Calculated properties

* hydroxylated m-ZrO2(-111) slab with 4.5 bridge-bonded OH per nm² of surface, surface Zr atom (bonded to 6 O, and to C of the adsorbate; 1.6 Å below the adsorbate-free surface's top heavy atom) beside intact adsorbed CO, adsorbed at an areal density of 0.75/nm²: r2SCAN ΔSCF on r2SCAN+rVV10 geometries (remark: its lab check passed, but had no case like this; less sure for a transition metal in a compound) ΔE_B(Zr 3d5/2) relative to the substrate line -0.22 eV, initial-state contribution to the Zr 3d5/2 core-level shift relative to the substrate peak -0.34 eV, ΔBE_final(Zr 3d5/2) vs. substrate peak 0.12 eV